Calculated properties

Zn4Cr3W(P2O7)4 in P1 by r²SCAN+U (remark: the magnetic order is undecided) → magnetic moment 0.18 μ_B/atom
Fe-Ni compound Fe5Ni2 in I4/mmm by r2SCAN meta-GGA → magnetic moment 2.18 μ_B/atom
ScZr2Sb in Cmcm by r²SCAN+rVV10 → magnetic moment 0.00 μ_B/atom
Ni4SnSb12 in Im-3 by r²SCAN+rVV10 → magnetic moment 0.00 μ_B/atom
thallium palladium selenide (TlPd2Se3) in P-3m1 by GGA-PBEsol → magnetic moment 0.00 μ_B/atom
gallium telluride (GaTe) in R-3m by rev-vdW-DF2 → magnetic moment 0.00 μ_B/atom
Hg in Pm-3m by r2SCAN meta-GGA → magnetic moment 0.00 μ_B/atom
ZrBi24Sb7Se48 in P1 by r²SCAN+rVV10 → magnetic moment 0.00 μ_B/atom
barium mercury hafnium oxide (BaHgHf7O16) in R3 by r²SCAN0 → magnetic moment 0.00 μ_B/atom
MoBe8Sn4Si3As16 in I-4 by r2SCAN meta-GGA (remark: the magnetic order is undecided) → magnetic moment 0.06 μ_B/atom
Ti-Co-Ga compound Ti3Co4Ga in P4/mmm by r2SCAN meta-GGA → magnetic moment 0.37 μ_B/atom
thorium palladium germanide (ThPd2Ge2) in I4/mmm by r2SCAN meta-GGA → magnetic moment 0.00 μ_B/atom
calcium chromium tungsten oxide (Ca16Cr15WO48) in P-1 by r²SCAN+U → magnetic moment 0.15 μ_B/atom
KC3O4N3 in P21/m by r2SCAN meta-GGA → magnetic moment 0.00 μ_B/atom
nickel titanium oxide (Ni15Ti4O24) in P-3m1 by r²SCAN+U → magnetic moment 0.37 μ_B/atom
MgBe2Te3 in Cmc21 by r²SCANh → magnetic moment 0.00 μ_B/atom